Calculated properties

LDA run on CdZn4S3Se2 (R3m) finished: volume = 21 Å³/atom
r2SCAN+D3(BJ) run on InHSe (P-1) finished: formation energy = -0.4 eV/atom
r²SCAN run on anti-rutile Ti2N (remark: without LO-TO splitting) finished: highest zone-center phonon frequency = 643 cm-1
r²SCAN run on Sc4Se3STe2 (C2), under biaxial strain of +1% in the (010) plane (remark: without LO-TO splitting) finished: highest zone-center phonon frequency = 289 cm-1